Simulation summary

compound  space group  system  method  remark  result
the aqueous cleavage of the In-O bond of In(OH)2(H2O)-OSn(OH)3 (a cluster model of an oxide of In, Ga, Zn or Sn, such as IGZO or ITO) by acid hydrolysis with H3O⁺  -  3 further explicit waters, etchant at 1 mol/L, hydrolysis  PBE0-D3(BJ)/SMD//B3LYP-D4  this method missed its lab check; includes the metal's uptake of water; the metal may hold too few waters; forms with a further bridge, which can be much lower, were left out  G_rel of the reactant complex (RC) at 25 °C, with the infinitely separated reactants set to zero -100.7 kJ/mol; G(TS) − ΣG(isolated reactants) for In–O bond cleavage at 25 °C -55.5 kJ/mol; relative free energy of the product complex (PC) at 25 °C, with the sum of the isolated reactants set to zero -68.7 kJ/mol
freestanding monolayer 2H-MoS2 under 2% biaxial tension with one Mo vacancy  -  -  r²SCAN+rVV10 + spin-orbit coupling  such values missed their lab check  (−2/−1) defect level above the top of the valence band 1.67 eV; (−2/−1) defect level below the bottom of the conduction band -0.38 eV; vacuum-referenced (-1/-2) charge transition level -4.34 eV
gas-phase DEA channel Ru(C2H4)(CO)3 + e⁻ → Ru(CO)3⁻ + C2H4  -  -  r²SCAN-D4//ωB97X-D3(BJ)  not checked against measurements  thermochemical threshold Eth(0 K) -0.39 eV
3C-SiC  F-43m  N on C's site next to a vacancy of C, in its lowest form at each charge  r2SCAN  not checked against measurements  lowest principal value of the elastic dipole tensor for q = +1, EF = E_VBM (positive = expansive) -15.0 eV; middle eigenvalue of the elastic dipole tensor, charge state +1, EF at the valence band maximum (positive for lattice expansion) -12.9 eV; elastic dipole tensor, max. principal value (q = +1, EF at VBM, > 0 for expansion) 8.2 eV
amorphous Al2O3 with 7.2 OH per nm²  -  reaction O-H* + AlMe3 → O-AlMe2* + CH4 (AlMe3 = trimethylaluminium), 1.11 nm² cell, gas at 10 Pa  transition-state theory on HSE06-D3(BJ)//r²SCAN+rVV10  not checked against measurements; one patch of a glass that a learned potential made; the slab has a lower form  Arrhenius activation energy of the gaseous product's desorption step, 250 °C 0.12 eV; common logarithm of k_des in s⁻¹ for the volatile product at 250 °C 11.9
wurtzite GaN with Ca on 12.5% of the cation sites and Ti on 12.5% of the cation sites  -  stress-free, one quasi-random Ga36Ca6Ti6N48 cell  HSE06 on r²SCAN+rVV10 geometries  this method missed its lab check  theoretical energy gap (counting any defect levels) 2.53 eV
gaseous WCl5(NEtMe)  -  name: pentachloro(ethylmethylamido)tungsten  binary-encounter-Bethe (BEB) theory on Hartree-Fock orbitals with an ωB97M-V threshold  not checked against measurements; Hartree-Fock's electronic state may differ from DFT's  10 eV total electron ionisation (EI) cross-section 0.0523 Å²; 12 eV total electron ionisation (EI) cross-section 0.418 Å²; 15 eV total electron ionisation (EI) cross-section 2.87 Å²; 20 eV total electron ionisation (EI) cross-section 9.32 Å²; 30 eV total electron ionisation (EI) cross-section 18.7 Å²; 50 eV total electron ionisation (EI) cross-section 26.7 Å²
amorphous InGaZnO4 with an amorphous SiO2 overlayer (model #2)  -  In atom (bonded to 4 O at 2.12 to 2.36 Å and 1 Si at 2.65 Å; 1.9 Å from the defect's centre; 1.1 Å into the amorphous InGaZnO4 from the interface) at an O vacancy (charge 0; 0.4 Å into the amorphous SiO2 from the interface) in a stack  HSE06 ΔSCF  atoms' shifts narrowly missed their lab check; one small model of the interface; includes a wider rearrangement of the stack  In 3d BE shift (reference: mean peak position inside the amorphous InGaZnO4, defect absent) -0.03 eV
HI adsorbed on Al-terminated RuAl(100)  -  -  detailed balance with unit sticking on rev-vdW-DF2  this method missed its lab check on binding energies  log₁₀ of the desorption rate coefficient in s⁻¹ at 200 °C 11.1; log₁₀ of the desorption rate coefficient in s⁻¹ at 300 °C 11.6; log₁₀ of the desorption rate coefficient in s⁻¹ at 400 °C 12.0
8-formula-unit SrZrO3 perovskite supercell with 2 Ca substituted for Sr  -  one quasi-random cell, stress-free, space group P21/m, pseudocubic axes a ≤ b ≤ c, single domain at 0 K and fixed strain  LDA  the same calculation in r2SCAN+rVV10 missed its lab check  directionally averaged static relative permittivity εr 33.5; static dielectric constant ε0 in the a direction 38.6; εb(0) 33.3; static dielectric constant along c 28.6
polar orthorhombic HfO2 doped with 12.5% Ce (cation-site basis), dopant-ordered by filling adjacent cation planes perpendicular to the Pca2_1 c axis in turn  -  stress-free, Hf28Ce4O64 cell  r²SCAN+rVV10  not checked against measurements  theoretical energy gap (counting any defect levels) 2.32 eV
clean (100)-oriented TiN surface  -  reaction Ru(EtCp)(dmpd) → Ru(dmpd)* + EtCp* (Ru(EtCp)(dmpd) = (2,4-dimethylpentadienyl)(ethylcyclopentadienyl)ruthenium) at a full inhibitor layer of butylphosphonic acid (bound by BuPO3H2 → PC4H10O3* + ½ H2; 5.6 per nm²), less one molecule per cell,, 1.78 nm² cell, gas at 10 Pa  transition-state theory on r²SCAN+rVV10  not checked against measurements; a surface atom is drawn up, over an unknown barrier; from a constrained structure, not a true saddle; its electronic state is in doubt; the final products' energy is unknown; the top may be a constrained point on the way into the layer; with estimated vibrations  log10 of the net rate per site in s⁻¹ at 150 °C, ignoring competing reactions -92.9; log10 of the net rate per site in s⁻¹ at 250 °C, ignoring competing reactions -75.5; log10 of the net rate per site in s⁻¹ at 350 °C, ignoring competing reactions -63.6
single Ca interstitial in amorphous SiOₓ, x = 1.5  -  charge +2, Fermi level at mid-gap, mean over cells' lowest sites  PBEsol on r²SCAN geometries  not checked against measurements; the glass is a bond-switching model; the glass settled further in some cells  insertion energy relative to bulk Ca -0.23 eV; insertion energy relative to an isolated Ca atom -2.33 eV
silicon (100)-(2×1) with a single hydrogen on each dimer atom, after 5.1 H per nm² are replaced by bromine  -  1.18 nm² cell  HSE06//r²SCAN+rVV10  r2SCAN+rVV10 missed its lab check on level shifts  shift of the vacuum level from the unmodified surface, relative to the potential deep in the slab 0.81 eV
Σ65 (970)[001] symmetric tilt grain boundary in bcc Ta  -  -  r2SCAN  not checked against measurements; may depend on the cell's size  separation energy per unit area with respect to the crystal's relaxed free surfaces 4.37 J/m^2
gaseous RuOBr3  -  name: tribromooxoruthenium  PBE0-D3(BJ)//ωB97X-D3(BJ)  not checked against measurements  ionisation energy (vertical) 9.34 eV; AIE 9.17 eV; vertical electron affinity 3.36 eV; electron affinity (adiabatic) 3.71 eV; vertical detachment energy of the anion 3.86 eV
*WO2 → *WO + *O over W(110)  -  -  harmonic transition-state theory on rev-vdW-DF2  this method missed its lab check on barriers  log10 of the forward rate constant in s⁻¹ at 200 °C 3.4; log10 of the forward rate constant in s⁻¹ at 300 °C 5.0; log10 of the forward rate constant in s⁻¹ at 400 °C 6.2; lg(k_rev/s⁻¹) at 300 °C, site-normalised, unit coverages 6.8; base-10 logarithm of the reactive sticking coefficient at 300 °C 0.0
gas-phase dissociation MoCl(PMe3) → MoCl + PMe3  -  -  B2GP-PLYP-D3(BJ)//ωB97X-D3(BJ)  not checked against measurements  bond dissociation energy at 0 K 1.79 eV
gaseous Mo(EtCp)H2⁺  -  triplet, rearranged, cation of: (ethylcyclopentadienyl)dihydridomolybdenum  ωB97X-D3(BJ)  -  closest Mo-C distance 2.229 Å; closest Mo-H distance 1.794 Å
gallium-doped Hf0.5Zr0.5O2, antipolar orthorhombic phase (Pbca), 6.25% of cation sites doped, 1.56% of oxygen sites vacant as compensation  -  clamped to the polar phase's (001) plane at -1% biaxial strain, in its own lowest orientation, one quasi-random Hf15Zr15Ga2O63 cell  r²SCAN+rVV10  -  volume per cation site 32.84 Å3; mean of the two in-plane normal stresses (positive in tension) -2.6 GPa
slab model of the tetragonal ZrO2 (001) surface (P42/nmc, free-standing, 8 cation layers)  -  indexed on a 3.6 × 3.6 × 5.2 Å cell, with 2 H2O taken up on each face per 26 Å² cell  r²SCAN on r²SCAN+rVV10 geometries  the same calculation in r2SCAN+rVV10 missed its lab check; it may have no barrier to the lower form; only metastable  surface energy per unit area (mean of both faces, relative to the crystal and free H2O at 0 K) 0.18 J/m^2; integral adsorption energy per H2O, starting from the uncovered film (negative for exothermic uptake) -0.975 eV
zinc-blende Si0.5Ge0.5  -  boron at an interstitial site (B_i), an ordered alloy, charge -1  r2SCAN  such values missed their lab check; one k-point can split like atoms by about 0.3 eV  initial-state Ge 2p core-level binding-energy shift relative to the perfect crystal, averaged over 2 atoms 4.4 Å from the defect center -0.34 eV
Cl2 adsorbed on α-cristobalite SiO2(101) with 4.9 Si-CH3 per nm²  -  coverage 0.61 per nm², intact  RPBE-D3//r²SCAN+rVV10  not checked against measurements; at best metastable, as a reacted form is lower in r2SCAN+rVV10  adsorbate binding energy Eb (more negative = stronger binding) -0.23 eV
6-atom manganese nucleus on the clean GaN(10-10) surface  -  lowest heaped or upright form  r²SCAN+rVV10  -  shortest Mn-Mn distance in the cluster 2.65 Å; distance to the nearest surface N atom 2.03 Å; cluster charge by Bader (QTAIM) partitioning 2.98 e; sum of the Hirshfeld spin moments of the cluster atoms 9.6 μB; adhesion energy from a single-point free-cluster reference at the supported geometry (positive if bound) 10.74 eV
gaseous GaMe(OSiH3)  -  name: methyl(siloxo)gallium  ωB97M-V//ωB97X-D3(BJ)  -  energy change of the cation on relaxation from the neutral geometry -1.29 eV; energy change of the anion on relaxation from the neutral geometry -0.43 eV
I-doped β-Ga2O3 (C2/m, 2.78% of O sites substituted, 1.6×10²¹ cm⁻³)  -  periodic array of neutral dopants, site beside 3 Ga (1 of them tetrahedral), at the undoped r2SCAN lattice, no spin-orbit coupling  LAK on r²SCAN geometries  the same calculation in HSE06 missed its lab check; forms that distort the whole host were lower  optical effective mass along a of the undoped host in the rigid-band approximation at the same electron concentration 0.498 m0; optical mass for E ∥ b in the rigid-band model of the undoped crystal at matched electron density 0.478 m0; Drude optical mass along a × b for the undoped host bands rigidly filled with the same number of conduction electrons 0.475 m0
H2/Al3Ti(110) (Al-terminated)  -  -  optB88-vdW//rev-vdW-DF2  the same calculation in rev-vdW-DF2 missed its lab check on binding energies  harmonic free energy of adsorption at 10 Pa and 200 °C 0.60 eV; harmonic free energy of adsorption at 10 Pa and 300 °C 0.73 eV; harmonic free energy of adsorption at 10 Pa and 400 °C 0.85 eV
gaseous Ta(O)Me3  -  name: trimethyloxotantalum  ωB97X-D3(BJ)  -  Hirshfeld charge on Ta 0.78 e; Hirshfeld charge on O -0.40 e; charge per CH3 ligand (Hirshfeld) -0.12 e
L12 Pt3Ag  -  averaged over orientations, single crystal with fully diffuse surfaces  r²SCAN + spin-orbit coupling + a Boltzmann size-effect model  not checked against measurements; its bulk resistivity comes from a calculation that missed its lab check  295 K resistivity of a square nanowire, 5 nm × 5 nm cross-section 29.7 μΩ-cm; 295 K resistivity of a square nanowire, 10 nm × 10 nm cross-section 21.7 μΩ-cm; 295 K resistivity of a square nanowire, 20 nm × 20 nm cross-section 17.5 μΩ-cm; 295 K resistivity of a square nanowire, 50 nm × 50 nm cross-section 15.1 μΩ-cm
a regular O atom near the interface of amorphous Al2O3 on amorphous InGaZnO4  -  1.6 Å into the amorphous InGaZnO4 from interface 2, total charge +1, reaction: O-H → H on another O, sought towards the channel's middle  HSE06  one path at one site in one model; an end point may not be fully relaxed; may include a change elsewhere in the stack; the reactants have a lower arrangement; not checked against measurements  barrier for the forward reaction 0.05 eV
dissociative electron attachment to gas-phase SnFCl3 yielding SnFCl2⁻ + Cl  -  -  PBE0-D3(BJ)//ωB97X-D3(BJ)  not checked against measurements  thermochemical threshold Eth(0 K) -0.51 eV
Ta2Si (ditantalum silicide)  I4/mcm  0.2 at.% excess Si  RPBE + dilute-defect thermodynamics  the same calculation in r2SCAN missed its lab check on diffusion in compounds; a lower path may exist  total effective activation energy Qc for diffusion parallel to the c axis by the Si antisite/vacancy defect pair at 300 °C, sum of formation and migration terms 4.12 eV